Calculated properties

When the reaction AlCl3(g) → AlCl2* + Cl* (dissociative adsorption; AlCl2 goes to the N atom and Cl to the Al atom) at two bonded surface atoms (bare Al and bare N) on clean AlN(11-20) (1.07 nm² cell) is calculated with transition-state theory on RPBE//r2SCAN+rVV10 (remark: r2SCAN+rVV10 missed its lab check on barriers), the log10 of the gas-surface reaction rate per available site (s⁻¹) at a reactant partial pressure of 1 Torr and 1350 °C is -0.5, the log10 of the gas-surface reaction rate per available site (s⁻¹) at a reactant partial pressure of 1 Torr and 1600 °C is -0.2, the log10 of the first-order rate constant in s⁻¹ for barrier crossing from the adsorbed state at 1100 °C is 3.1, the log10 of the first-order rate constant in s⁻¹ for barrier crossing from the adsorbed state at 1350 °C is 4.6 and the log10 of the first-order rate constant in s⁻¹ for barrier crossing from the adsorbed state at 1600 °C is 5.7. When the reaction O-VCl3* + NH3 → O-VCl2(NH2)* + HCl (co-reactant's ligand exchange; following O-H* + VCl4 → O-VCl3* + HCl; the grafted V is bonded to one O and one OH of the surface) on α-cristobalite SiO2(101) with 4.9 single silanols per nm² (1.63 nm² cell) is calculated with transition-state theory on HSE06-D3(BJ)//r2SCAN+rVV10 with a CCSD(T) cluster correction (remark: r2SCAN+rVV10 missed its lab check on barriers; a lower path may exist), the log10 of the rate in s⁻¹ per unoccupied site for gas-phase reactant at 1 Torr crossing the barrier at 400 °C is -1.5, the log₁₀ of the first-order rate constant for reaction from the adsorbed state, in s⁻¹, at 100 °C is -10.3, the log₁₀ of the first-order rate constant for reaction from the adsorbed state, in s⁻¹, at 200 °C is -5.6, the log₁₀ of the first-order rate constant for reaction from the adsorbed state, in s⁻¹, at 300 °C is -2.5 and the log₁₀ of the first-order rate constant for reaction from the adsorbed state, in s⁻¹, at 400 °C is -0.3. We ran transition-state theory on ωB97M-V//r2SCAN+rVV10 on the reaction H(g) + SiH2Cl* → SiH2* + HCl(g) (abstraction by a radical) at a surface C atom at a step's edge on 4H-SiC(0001) with single-bilayer steps and hydrogen passivation everywhere but the reaction site (a neighbouring C bears H, 2.62 nm² cell) (remark: r2SCAN+rVV10 missed its lab check on barriers) and found that its log10 of the rate in s⁻¹ per unoccupied site for gas-phase reactant at 1 Torr crossing the barrier at 1100 °C is 2.9, its log10 of the rate in s⁻¹ per unoccupied site for gas-phase reactant at 1 Torr crossing the barrier at 1350 °C is 3.3 and its log10 of the rate in s⁻¹ per unoccupied site for gas-phase reactant at 1 Torr crossing the barrier at 1600 °C is 3.7. When the etch step (*Ge)2(*GeH)Ge(OH) + HBr(g) → (*Ge)2GeBr(OH) + *GeH2 (HBr breaking the Ge-Ge dimer bond) on Ge(100)-(2×1), with one OH and one H on each dimer, and every OH on the same side of the row (at the Ge that starts bonded to O at 1.80, Ge at 2.44, Ge at 2.45 and Ge at 2.51 Å, whose 2.51 Å bond breaks, 1.28 nm² cell) is calculated with transition-state theory on HSE06-D3(BJ)//r2SCAN+rVV10 (remark: r2SCAN+rVV10 missed its lab check on barriers; a higher saddle may lie on the way), the log10 of the forward rate per vacant site (s⁻¹) from the gas at a reactant partial pressure of 1 Torr and 250 °C is -4.7 and the log10 of the forward rate per vacant site (s⁻¹) from the gas at a reactant partial pressure of 1 Torr and 600 °C is -1.7. We ran transition-state theory on HSE06-D3(BJ)//r2SCAN+rVV10 with a ωB97M-V cluster correction on the etch step (*Ge)(*Si)GeF2 + HF(g) → (*Si)GeF3 + *GeH (HF breaking the Ge-Ge back bond; once the site has reacted with 1 F2) on F/Si$_{0.5}$Ge$_{0.5}$(100)-(2×1) at a coverage of one F on each dimer atom (at the Ge that starts bonded to F at 1.72, F at 1.78, Si at 2.40 and Ge at 2.43 Å, whose 2.43 Å bond breaks, 1.22 nm² cell) (remark: r2SCAN+rVV10 missed its lab check on barriers; one random arrangement of the alloy) and found that its log10 of the forward rate per vacant site (s⁻¹) from the gas at a reactant partial pressure of 1 Torr and 25 °C is -25.4, its log10 of the forward rate per vacant site (s⁻¹) from the gas at a reactant partial pressure of 1 Torr and 250 °C is -13.4, its log10 of the forward rate per vacant site (s⁻¹) from the gas at a reactant partial pressure of 1 Torr and 600 °C is -6.8, its base-10 logarithm of the first-order rate constant in s⁻¹ for reaction of the adsorbed reactant at 25 °C is -22.9, its base-10 logarithm of the first-order rate constant in s⁻¹ for reaction of the adsorbed reactant at 250 °C is -7.8 and its base-10 logarithm of the first-order rate constant in s⁻¹ for reaction of the adsorbed reactant at 600 °C is 0.3. When the etch step (*N)SiF3 + HF(g) → *NH + SiF4(g) (HF breaking the last Si-N back bond; once the site has reacted with 2 HF) on β-Si$_3$N$_4$(0001) with a mixed termination of 6.0 NH and 6.0 F per nm² (1.50 nm² cell) is calculated with transition-state theory on HSE06-D3(BJ)//r2SCAN+rVV10 with a CCSD(T) cluster correction (remark: r2SCAN+rVV10 missed its lab check on barriers), the log10 of the forward rate per vacant site (s⁻¹) from the gas at a reactant partial pressure of 1 Torr and 25 °C is -15.8, the log10 of the forward rate per vacant site (s⁻¹) from the gas at a reactant partial pressure of 1 Torr and 250 °C is -8.1, the log10 of the forward rate per vacant site (s⁻¹) from the gas at a reactant partial pressure of 1 Torr and 600 °C is -3.9, the base-10 logarithm of the first-order rate constant in s⁻¹ for reaction of the adsorbed reactant at 25 °C is -10.5 and the base-10 logarithm of the first-order rate constant in s⁻¹ for reaction of the adsorbed reactant at 250 °C is -1.2. We ran transition-state theory on RPBE//r2SCAN+rVV10 on the reaction O-InMe2* + H2O → O-InMe(OH)* + CH4 (co-reactant's ligand exchange; following O-H* + InMe3 → O-InMe2* + CH4; the grafted In is bonded to one O and one OH of the surface) on hydroxylated α-Al$_2$O$_3$(0001) surface bearing 15.3 bridging OH per nm² (1.37 nm² cell) (remark: r2SCAN+rVV10 missed its lab check on barriers) and found that its log10 of the gas-surface reaction rate per available site (s⁻¹) at a reactant partial pressure of 1 Torr and 100 °C is -6.2, its log10 of the gas-surface reaction rate per available site (s⁻¹) at a reactant partial pressure of 1 Torr and 200 °C is -4.3, its log10 of the gas-surface reaction rate per available site (s⁻¹) at a reactant partial pressure of 1 Torr and 300 °C is -3.1, its log10 of the gas-surface reaction rate per available site (s⁻¹) at a reactant partial pressure of 1 Torr and 400 °C is -2.1, its log10 of the first-order rate constant in s⁻¹ for barrier crossing from the adsorbed state at 100 °C is 1.4 and its log10 of the first-order rate constant in s⁻¹ for barrier crossing from the adsorbed state at 200 °C is 3.9. When the reaction SiH4(g) + H* → SiH3* + H2(g) (exchange with a surface group; the molecule's Si atom gives one of its own H atoms to the leaving group, and takes the surface's) at a surface Sn atom next to Ge on hydrogen-passivated germanium (001) surface with 2×1 periodicity (2.56 nm² cell) is calculated with transition-state theory on ωB97M-V//r2SCAN+rVV10 (remark: not checked against measurements; a lower path may exist), the log10 of the rate in s⁻¹ per unoccupied site for gas-phase reactant at 1 Torr crossing the barrier at 300 °C is -14.7, the log10 of the rate in s⁻¹ per unoccupied site for gas-phase reactant at 1 Torr crossing the barrier at 400 °C is -11.6, the log10 of the rate in s⁻¹ per unoccupied site for gas-phase reactant at 1 Torr crossing the barrier at 500 °C is -9.3, the log₁₀ of the first-order rate constant for reaction from the adsorbed state, in s⁻¹, at 300 °C is -7.7, the log₁₀ of the first-order rate constant for reaction from the adsorbed state, in s⁻¹, at 400 °C is -4.5 and the log₁₀ of the first-order rate constant for reaction from the adsorbed state, in s⁻¹, at 500 °C is -2.0. When the etch step (*Si)3SiBr + NH3(g) → (*Si)3Si(NH2) + HBr(g) (NH3 replacing Br) on Si(111) with a single bromine atom chemisorbed on each first-layer silicon atom (1.15 nm² cell) is calculated with transition-state theory on HSE06-D3(BJ)//r2SCAN+rVV10 with a ωB97M-V cluster correction (remark: r2SCAN+rVV10 missed its lab check on barriers), the log10 of the forward rate per vacant site (s⁻¹) from the gas at a reactant partial pressure of 1 Torr and 25 °C is -22.9, the log10 of the forward rate per vacant site (s⁻¹) from the gas at a reactant partial pressure of 1 Torr and 250 °C is -12.6, the log10 of the forward rate per vacant site (s⁻¹) from the gas at a reactant partial pressure of 1 Torr and 600 °C is -7.0 and the base-10 logarithm of the first-order rate constant in s⁻¹ for reaction of the adsorbed reactant at 25 °C is -16.4. We ran transition-state theory on RPBE//r2SCAN+rVV10 on the etch step *GaCl2 + HCl(g) → *GaCl2-Cl + H (on 1 P), where Cl is shared with Ga (HCl splitting its H-Cl bond; once the site has reacted with 2 HCl) on GaP(110) at zero adsorbate coverage (1.25 nm² cell) (remark: not checked against measurements) and found that its base-10 logarithm of the forward rate per unoccupied site in s⁻¹, from the gas at 1 Torr, 25 °C is -1.5, its base-10 logarithm of the forward rate per unoccupied site in s⁻¹, from the gas at 1 Torr, 250 °C is 0.2, its base-10 logarithm of the forward rate per unoccupied site in s⁻¹, from the gas at 1 Torr, 600 °C is 1.3, its log10 of the rate constant (s⁻¹) from an intermediate at 25 °C is -6.2, its log10 of the rate constant (s⁻¹) from an intermediate at 250 °C is 2.0 and its log10 of the rate constant (s⁻¹) from an intermediate at 600 °C is 6.3. We ran transition-state theory on r2SCAN+rVV10 on the reaction PH3(g) → PH2* + H* (dissociative adsorption) at two neighbouring top atoms (bare C and bare C) on otherwise H-terminated diamond (111) surface (0.88 nm² cell) (remark: this method missed its lab check on barriers; a spin crossing wasn't calculated; a structure isn't fully relaxed; its electronic state is in doubt) and found that its log10 of the rate in s⁻¹ per unoccupied site for gas-phase reactant at 1 Torr crossing the barrier at 700 °C is 4.3, its log10 of the rate in s⁻¹ per unoccupied site for gas-phase reactant at 1 Torr crossing the barrier at 900 °C is 4.3 and its log10 of the rate in s⁻¹ per unoccupied site for gas-phase reactant at 1 Torr crossing the barrier at 1100 °C is 4.2. We ran transition-state theory on RPBE//r2SCAN+rVV10 on the reaction H2(g) + C2H5* → H* + C2H6(g) (exchange with a surface group; the molecule's H atom bonds to the surface group's C atom, and the rest of the molecule stays on the surface) at a surface In atom on otherwise H-covered InN(0001) (H on three top atoms in four, a neighbouring In bears H, 1.30 nm² cell) (remark: not checked against measurements) and found that its log10 of the rate in s⁻¹ per unoccupied site for gas-phase reactant at 1 Torr crossing the barrier at 400 °C is -4.1, its log10 of the rate in s⁻¹ per unoccupied site for gas-phase reactant at 1 Torr crossing the barrier at 550 °C is -2.7 and its log10 of the rate in s⁻¹ per unoccupied site for gas-phase reactant at 1 Torr crossing the barrier at 700 °C is -1.7. We ran transition-state theory on RPBE//r2SCAN+rVV10 on the reaction O-AlMe2* + H2O → O-AlMe(OH)* + CH4 (co-reactant's ligand exchange; following O-H* + AlMe3 → O-AlMe2* + CH4; the grafted Al is bonded to one O and one OH of the surface) on hydroxylated m-HfO$_2$(-111) (2.3 terminal OH nm⁻², 2.3 bridging OH nm⁻²) (1.31 nm² cell) (remark: r2SCAN+rVV10 missed its lab check on barriers; a higher saddle may lie on the way; the barrier may be largely the molecule's release from another site) and found that its log10 of the gas-surface reaction rate per available site (s⁻¹) at a reactant partial pressure of 1 Torr and 300 °C is 0.8, its log10 of the gas-surface reaction rate per available site (s⁻¹) at a reactant partial pressure of 1 Torr and 400 °C is 1.0, its log10 of the first-order rate constant in s⁻¹ for barrier crossing from the adsorbed state at 100 °C is 2.8, its log10 of the first-order rate constant in s⁻¹ for barrier crossing from the adsorbed state at 200 °C is 5.0, its log10 of the first-order rate constant in s⁻¹ for barrier crossing from the adsorbed state at 300 °C is 6.5 and its log10 of the first-order rate constant in s⁻¹ for barrier crossing from the adsorbed state at 400 °C is 7.5.